Within ωB97M-V without VV10//ωB97X-D3(BJ), gaseous SnI3 (name: tin triiodide) (remark: not checked against measurements) is found to have an average static electronic dipole polarizability of 23.4 Å3.
Within ωB97M-V without VV10//ωB97X-D3(BJ), gaseous RhOBr (name: bromooxorhodium) (remark: not checked against measurements) is found to have an average static electronic dipole polarizability of 9.18 Å3.
gaseous YH (name: yttrium monohydride) was studied in ωB97M-V without VV10//ωB97X-D3(BJ) (remark: not checked against measurements), where its average static electronic dipole polarizability equals 18.7 Å3.
Within ωB97M-V without VV10//ωB97X-D3(BJ), gaseous LaBr3 (name: lanthanum tribromide) (remark: not checked against measurements) is found to have an average static electronic dipole polarizability of 16.7 Å3.
gaseous Si(OMe) (name: methoxosilicon) was studied in ωB97M-V without VV10//ωB97X-D3(BJ) (remark: not checked against measurements), where its average static electronic dipole polarizability equals 8.43 Å3.
Within ωB97M-V without VV10//ωB97X-D3(BJ), gaseous GeEtCl (name: chloro(ethyl)germanium) (remark: not checked against measurements) is found to have an average static electronic dipole polarizability of 11.0 Å3.
gaseous SiF2(NH2) (name: amidodifluorosilicon) was studied in ωB97M-V without VV10//ωB97X-D3(BJ) (remark: not checked against measurements), where its average static electronic dipole polarizability equals 5.71 Å3.
Within ωB97M-V without VV10//ωB97X-D3(BJ), gaseous BH2(SMe) (name: (methanethiolato)borane) (remark: not checked against measurements) is found to have an average static electronic dipole polarizability of 7.57 Å3.
gaseous S(OH)(OEt) (name: ethoxo(hydroxo)sulfur) was studied in ωB97M-V without VV10//ωB97X-D3(BJ) (remark: not checked against measurements), where its average static electronic dipole polarizability equals 8.62 Å3.
Within ωB97M-V without VV10//ωB97X-D3(BJ), gaseous IrH(CO) (name: carbonylhydridoiridium) (remark: not checked against measurements) is found to have an average static electronic dipole polarizability of 8.45 Å3.
Within ωB97M-V without VV10//ωB97X-D3(BJ), gaseous AlCl2Br (name: bromodichloroaluminium) (remark: not checked against measurements) is found to have an average static electronic dipole polarizability of 10.6 Å3.
Within ωB97M-V without VV10//ωB97X-D3(BJ), gaseous Ir(SiH3)(CO)2 (name: dicarbonyl(silyl)iridium) (remark: not checked against measurements) is found to have an average static electronic dipole polarizability of 14.9 Å3.
Within ωB97M-V without VV10//ωB97X-D3(BJ), gaseous AlH2(NEt2) (name: (diethylamido)dihydridoaluminium) (remark: not checked against measurements) is found to have an average static electronic dipole polarizability of 13.3 Å3.
gaseous VCp (name: (cyclopentadienyl)vanadium) was studied in ωB97M-V without VV10//ωB97X-D3(BJ) (remark: not checked against measurements), where its average static electronic dipole polarizability equals 24.9 Å3.
gaseous TiH(NHMe)3 (name: hydridotris(methylamido)titanium) was studied in ωB97M-V without VV10//ωB97X-D3(BJ) (remark: not checked against measurements), where its average static electronic dipole polarizability equals 16.4 Å3.
gaseous SiF4(thf) (name: tetrafluoro(tetrahydrofuran)silicon) was studied in ωB97M-V without VV10//ωB97X-D3(BJ) (remark: not checked against measurements), where its average static electronic dipole polarizability equals 11.0 Å3.
gaseous BH2(OtBu) (name: (tert-butoxy)borane) was studied in ωB97M-V without VV10//ωB97X-D3(BJ) (remark: not checked against measurements), where its average static electronic dipole polarizability equals 10.4 Å3.
Within ωB97M-V without VV10//ωB97X-D3(BJ), gaseous Se(NH2) (name: amidoselenium) (remark: not checked against measurements) is found to have an average static electronic dipole polarizability of 5.89 Å3.
gaseous AsCl2(NHtBu) (name: (tert-butylamino)dichloroarsine) was studied in ωB97M-V without VV10//ωB97X-D3(BJ) (remark: not checked against measurements), where its average static electronic dipole polarizability equals 17.7 Å3.
Within ωB97M-V without VV10//ωB97X-D3(BJ), gaseous Zr(OH)4 (name: tetrahydroxozirconium) (remark: not checked against measurements) is found to have an average static electronic dipole polarizability of 8.40 Å3.
gaseous Mo(OMe)3 (name: trimethoxomolybdenum) was studied in ωB97M-V without VV10//ωB97X-D3(BJ) (remark: not checked against measurements), where its average static electronic dipole polarizability equals 14.2 Å3.
gaseous MoF2Cl4 (name: tetrachlorodifluoromolybdenum) was studied in ωB97M-V without VV10//ωB97X-D3(BJ) (remark: not checked against measurements), where its average static electronic dipole polarizability equals 17.6 Å3.
gaseous CH2Ph (name: benzyl radical) was studied in ωB97M-V without VV10//ωB97X-D3(BJ) (remark: not checked against measurements), where its average static electronic dipole polarizability equals 13.1 Å3.
gaseous GeH3(iBu) (name: isobutylgermane) was studied in ωB97M-V without VV10//ωB97X-D3(BJ) (remark: not checked against measurements), where its average static electronic dipole polarizability equals 12.6 Å3.
gaseous IrCp(CO)(CNMe) (name: carbonyl(cyclopentadienyl)(methyl isocyanide)iridium) was studied in ωB97M-V without VV10//ωB97X-D3(BJ) (remark: not checked against measurements), where its average static electronic dipole polarizability equals 21.1 Å3.
Within ωB97M-V without VV10//ωB97X-D3(BJ), gaseous BOI (name: iodooxoboron) (remark: not checked against measurements) is found to have an average static electronic dipole polarizability of 7.07 Å3.
gaseous AlCl2(StBu) (name: (tert-butanethiolato)dichloroaluminium) was studied in ωB97M-V without VV10//ωB97X-D3(BJ) (remark: not checked against measurements), where its average static electronic dipole polarizability equals 18.3 Å3.
Within ωB97M-V without VV10//ωB97X-D3(BJ), gaseous WOBr (name: bromooxotungsten) (remark: not checked against measurements) is found to have an average static electronic dipole polarizability of 10.1 Å3.
gaseous GeCl(NMe2) (name: chloro(dimethylamido)germanium) was studied in ωB97M-V without VV10//ωB97X-D3(BJ) (remark: not checked against measurements), where its average static electronic dipole polarizability equals 12.3 Å3.
gaseous AlCl(AsH3) (name: (arsine)chloroaluminium) was studied in ωB97M-V without VV10//ωB97X-D3(BJ) (remark: not checked against measurements), where its average static electronic dipole polarizability equals 13.7 Å3.
Within ωB97M-V without VV10//ωB97X-D3(BJ), gaseous RhH(CO)3 (name: tricarbonylhydridorhodium) (remark: not checked against measurements) is found to have an average static electronic dipole polarizability of 12.2 Å3.
gaseous BrNO (name: nitrosyl bromide) was studied in ωB97M-V without VV10//ωB97X-D3(BJ) (remark: not checked against measurements), where its average static electronic dipole polarizability equals 6.30 Å3.